| crystal | symmetry | case | method | remark | result |
|---|---|---|---|---|---|
| Mg6Pt2Ag | P-3m1 | (10-11) surface, 3.6 Å film | HSE | - | calculated bandgap energy 0.0 eV |
| trigonal Sn3TiS6Se2 | #164 | - | DD-RSH-CAM | - | calculated largest gap near EF 1.379 eV; calculated highest occupied to lowest unoccupied eigenvalue gap 1.379 eV |
| Zr3V2C5 | R-3m | neutral C vacancy (next to 6 V), 40-atom cell, from the pure elements | r²SCAN | - | energy of formation -0.3 eV |
| trigonal Pt2Ag intermetallic | #143 | gold substituting for platinum (Au(Pt)) (site 1 of 4), 1 in every 24 substituted | GGA-PBEsol | - | near-Fermi-level density of states (DOS, window half-width ≈ 0.4 eV) 0.852 states/eV per atom |
| Y3Ru2In | P4/mmm | - | PET-OMat-S (machine-learned potential) | - | lowest zone-centre optic mode frequency (negative when imaginary) 61.63 cm-1 |
| (010)-oriented orthorhombic IrSbS surface | #29 | film 12.0 angstroms in thickness | HSE | - | E_vac − E_CBM 4.4 eV |
| trigonal FrAu3Se2 (francium gold selenide) | #164 | iodine substituting for selenium (I(Se)), 1 in every 12 substituted | HSE | - | calculated largest gap near EF 1.687 eV; calculated highest occupied to lowest unoccupied eigenvalue gap 0.000 eV |
| orthorhombic Au4ZnGe (gold zinc germanide) | #70 | (010) facet, film 11.3 angstroms in thickness | r²SCAN | doubtful: it includes the strain energy of another functional's geometry | surface energy per unit area 0.9 J m-2 |
| rhombohedral Au2CuZn4 intermetallic | #166 | (0001) facet, film 6.8 angstroms in thickness | WC | doubtful | near-Fermi-level density of states (DOS, window half-width ≈ 0.2 eV) 0.287 states/eV per atom |
| (100)-oriented orthorhombic ordered Hf0.5Zr0.5AsS surface | #44 | film 5.3 angstroms in thickness | r²SCAN | - | E_vac − EF 3.5 eV |
| rhombohedral Pb2CdSnTe4 (lead cadmium tin telluride) | #160 | (11-20) facet, film 11.2 angstroms in thickness | HISS | - | E_vac − E_CBM 4.0 eV |
| Mo5RuIrAl | Pmm2 | neutral Ir vacancy, 32-atom cell, from the pure elements | HSE | doubtful: it includes the strain energy of another functional's geometry | energy of formation 4.6 eV |
| triclinic Ga2ZnS2Te2 | #1 | neutral antisite gallium on the zinc sublattice (Ga(Zn)), 35-atom cell, chemical potentials of the pure elements | DFT-LDA | doubtful: it includes the strain energy of another functional's geometry | energy of formation 1.0 eV |
| tetragonal Sc2As (scandium arsenide) | #129 | (101) facet, film 13.9 angstroms in thickness | GGA-PBEsol | - | calculated bandgap energy 0.0 eV |
| Cd3Zn2S2Se3 | R3m | Te substituting for S (next to 3 Cd and 1 Zn), 12.5% Te | HSE | - | calculated largest gap near EF 1.615 eV; calculated highest occupied to lowest unoccupied eigenvalue gap 1.615 eV |
| tetragonal Mn4RhCo3 intermetallic | #139 | (100) facet, film 10.1 angstroms in thickness | r²SCAN | - | net magnetization 2.4 μB per atom |
| C14 Be2W | P63/mmc | - | GGA-PBEsol | - | near-Fermi-level density of states (DOS, window half-width ≈ 0.4 eV) 0.247 states/eV per atom |
| tetragonal Hf5Co4Zn intermetallic | #123 | (110) facet, film 4.4 angstroms in thickness | HISS | - | E_vac − EF 4.1 eV |
| (100)-oriented orthorhombic ordered Ga0.2Al0.8As0.2Sb0.8 surface | #44 | film 8.6 angstroms in thickness | r2SCAN+rVV10 | - | surface energy per unit area 0.7 J m-2 |
| tetragonal TiVCrMn intermetallic | #99 | (110) facet, film 4.1 angstroms in thickness | SevenNet-0 (machine-learned potential) | - | surface energy per unit area 2.6 J m-2 |
| Zr3TaSe8 | - | neutral Se vacancy (site 3 of 4) in a sheet, 36-atom cell, from the pure elements | PET-OMat-S (machine-learned potential) | - | energy of formation 2.4 eV |
| monoclinic ordered In0.5Al0.25Ga0.25S0.25Se0.75 | #6 | - | DFT-LDA | doubtful: it includes the strain energy of another functional's geometry | formation energy -0.6 eV/atom |
| IrAuSn4 intermetallic | - | (101)-oriented film, film thickness ~11 Å, {111}-oriented with respect to the parent cubic axes, Pb in place of the outermost Sn | HSE | - | near-Fermi-level density of states (DOS, window half-width ≈ 0.2 eV) 0.327 states/eV per atom |
| triclinic Si7C3Ge4 | #1 | gallium substituting for silicon (Ga(Si)) (site 6 of 7), 1 in every 14 substituted | r²SCAN | - | near-Fermi-level density of states (DOS, window half-width ≈ 0.4 eV) 0.074 states/eV per atom |